Calculated properties

The (015) face of chalcostibite copper antimony disulphide was studied in r²SCAN+rVV10, where its surface formation energy equals 0.45 J m⁻².
TbFeSi2 in Cmcm was studied in r2SCAN, where its E_f equals -0.62 eV per atom.
orthorhombic Cd₃Zn₂Se₄S in Imm2 was studied in r²SCAN+rVV10, where its E_f equals -0.77 eV per atom.
Within r2SCAN, Pt3B in P6322 is found to have a volume per atom of 13.7 Å3/atom.